Task: estimate the MACE-MPA-0 (machine-learned potential) result for FePt6Pd [P4/mmm, No. 123].
Answer: C44 95.78 GPa, Hill-averaged Poisson ratio 0.356, longitudinal sound velocity v_l (polycrystalline) 4.322 km s⁻¹, shear sound speed (polycrystalline) 2.042 km s⁻¹ and Debye characteristic temperature from elastic data 276.1 K

Q: What does SevenNet-l3i5 (machine-learned potential) give for ordered PbSi0.25Ge0.75 [R3m, No. 160] (remark: doubtful: it relaxed to a cell whose proportions differ from the given one's by over 8%)?
A: The C44 is 3.23 GPa, the Hill-averaged Poisson ratio is 0.440, the longitudinal sound velocity v_l (polycrystalline) is 2.731 km s⁻¹, the shear sound speed (polycrystalline) is 0.897 km s⁻¹ and the Debye characteristic temperature from elastic data is 95.95 K.

Q: What does MACE-MPA-0 (machine-learned potential) give for Fe2CoPd [P-6m2]?
A: The C44 is 29.79 GPa, the Hill-averaged Poisson ratio is 0.373, the longitudinal sound velocity v_l (polycrystalline) is 4.868 km s⁻¹, the shear sound speed (polycrystalline) is 2.189 km s⁻¹ and the Debye characteristic temperature from elastic data is 313.0 K.

Task: estimate the DFT-PBEsol result for Mn8C [Fm-3m, No. 225] (remark: doubtful).
Answer: C44 167.9 GPa, largest atomic spin magnetic moment 1.975 μ_B, Hill-averaged Poisson ratio 0.274, longitudinal sound velocity v_l (polycrystalline) 6.637 km s⁻¹, shear sound speed (polycrystalline) 3.705 km s⁻¹ and Debye characteristic temperature from elastic data 566.9 K

Task: estimate the SevenNet-0 (machine-learned potential) result for YSc2InC [P4/mmm].
Answer: C44 27.75 GPa, Hill-averaged Poisson ratio 0.313, longitudinal sound velocity v_l (polycrystalline) 5.269 km s⁻¹, shear sound speed (polycrystalline) 2.747 km s⁻¹ and Debye characteristic temperature from elastic data 333.6 K

Q: What does PET-OMat-S (machine-learned potential) give for Fe2PdAlC [P4/mmm, No. 123]?
A: The C44 is 35.78 GPa, the Hill-averaged Poisson ratio is 0.319, the longitudinal sound velocity v_l (polycrystalline) is 5.981 km s⁻¹, the shear sound speed (polycrystalline) is 3.083 km s⁻¹ and the Debye characteristic temperature from elastic data is 451.8 K.

Q: What does PET-MAD-S 1.6 (machine-learned potential) give for TiIrRhCd [F-43m, No. 216]?
A: The C44 is 88.33 GPa, the Hill-averaged Poisson ratio is 0.355, the longitudinal sound velocity v_l (polycrystalline) is 4.831 km s⁻¹, the shear sound speed (polycrystalline) is 2.290 km s⁻¹ and the Debye characteristic temperature from elastic data is 308.0 K.

Q: What does PET-OMat-S (machine-learned potential) give for ScHf4Tl5 [P4/mmm, No. 123]?
A: The C44 is 49.43 GPa, the Hill-averaged Poisson ratio is 0.309, the longitudinal sound velocity v_l (polycrystalline) is 3.142 km s⁻¹, the shear sound speed (polycrystalline) is 1.651 km s⁻¹ and the Debye characteristic temperature from elastic data is 194.4 K.

Q: What does MACE-MPA-0 (machine-learned potential) give for Sr4Bi2Se [I4/mmm]?
A: The C44 is 1.77 GPa and the Hill-averaged Poisson ratio is 0.348.

Q: What does SevenNet-0 (machine-learned potential) give for MnWN2 [P63/mmc, No. 194]?
A: The C44 is 87.94 GPa, the Hill-averaged Poisson ratio is 0.338, the longitudinal sound velocity v_l (polycrystalline) is 5.771 km s⁻¹, the shear sound speed (polycrystalline) is 2.856 km s⁻¹ and the Debye characteristic temperature from elastic data is 448.0 K.

Task: estimate the PET-OMat-S (machine-learned potential) result for ordered TaNi6Al0.5Ga0.5 [I4/mmm, No. 139].
Answer: C44 131.6 GPa, Hill-averaged Poisson ratio 0.288, longitudinal sound velocity v_l (polycrystalline) 5.748 km s⁻¹, shear sound speed (polycrystalline) 3.137 km s⁻¹ and Debye characteristic temperature from elastic data 457.6 K

Task: estimate the GFN1-xTB (tight binding) result for Ga2In4P5As [P3m1, No. 156].
Answer: C44 24.65 GPa, Hill-averaged Poisson ratio 0.320, theoretical Vickers hardness (H_v, empirical model) 4.126 GPa, longitudinal sound velocity v_l (polycrystalline) 4.745 km s⁻¹, shear sound speed (polycrystalline) 2.441 km s⁻¹ and Debye characteristic temperature from elastic data 278.3 K